Calculated properties

Q: What does DFT (r2SCAN) give for ScNiPdAu in I-4m2?
A: The intensity reflection coefficient at 450 nm is 48 %, the intensity reflection coefficient at 550 nm is 55 %, the intensity reflection coefficient at 633 nm is 56 % and the intensity reflection coefficient at 650 nm is 57 %.

Q: What does DFT (r2SCAN) give for Ni7P4Pr2 in Pmn21, No. 31?
A: The intensity reflection coefficient at 450 nm is 43 %, the intensity reflection coefficient at 550 nm is 47 %, the intensity reflection coefficient at 633 nm is 49 % and the intensity reflection coefficient at 650 nm is 50 %.